Sb2Se2Te in R-3m, sheet, 2 layers by r²SCAN+D4 → VBM depth below vacuum 5.41 eV
zinc-blende SiGe in F-43m, (110) surface, 4.0 Å film, hydrogen-capped by DFT-PBE → VBM depth below vacuum 5.04 eV
W₂MoS₆ in Cm, 2D form, 2 monolayers by PBE+D3(BJ) (remark: doubtful) → VBM depth below vacuum 5.32 eV
rutile germanium(IV) oxide in P4₂/mnm, (110) slab, slab thickness = 9.4 Å by HSE06@PBE → VBM depth below vacuum 9.02 eV
cubic scandium(III) nitride, (001) slab, slab thickness = 15.8 Å by HSE03 → VBM depth below vacuum 4.01 eV
orthorhombic KCNS, (010) slab, slab thickness = 9.9 Å by r²SCAN+rVV10 → VBM depth below vacuum 6.21 eV
lead zirconate titanate 50/50 in Amm2, (010) slab, slab thickness = 12.0 Å by DFT-PBEsol → VBM depth below vacuum 5.49 eV
In₄AlP₃As₂ in R3m, (11-20) slab, slab thickness = 8.2 Å by DFT-PBE → VBM depth below vacuum 5.06 eV
Bi₃SbSeTe₅ in Cm, 2D form, 3 monolayers by DFT-HSE06 (remark: doubtful) → VBM depth below vacuum 4.89 eV
Pb₂CdAs₂ in Cmc2₁, (100) slab, slab thickness = 4.5 Å by DFT-PBEsol → VBM depth below vacuum 3.79 eV
dithallium oxide in R-3m, 2D form, 2 monolayers by rVV10 → VBM depth below vacuum 4.88 eV
AlBN₂ in Cm, (010) slab, slab thickness = 8.2 Å by DFT-PBEsol → VBM depth below vacuum 4.81 eV
InAlPSb in P3m1, (11-20) slab, slab thickness = 8.6 Å by HSEsol → VBM depth below vacuum 5.58 eV
Mg3Zn2O5 in Immm, (010) surface, 8.6 Å film by DFT-r2SCAN → VBM depth below vacuum 5.29 eV
zinc blende indium monophosphide in F-43m, (110) slab, slab thickness = 6.3 Å by DFT (LDA) → VBM depth below vacuum 5.42 eV; vs experimental value: ionisation energy = 5.69 eV ((110) face, photothreshold)
alpha-cristobalite silicon(IV) oxide in P4₃2₁2, (100) slab, slab thickness = 12.6 Å by DFT-PBEsol → VBM depth below vacuum 6.87 eV; vs experimental value: SiO2 (amorphous): ionisation energy = 9.4 eV